Calculated properties

formula & case & functional & mean nearest-neighbour distance [angstrom] & film thickness measured between the outermost atomic centers [angstrom] & shortest interatomic distance [angstrom] \\
\hline
rutile GeO₂(001) & film 5.8 angstroms in thickness & DFT-PBE & 1.819 & 6.360 & 1.819 \\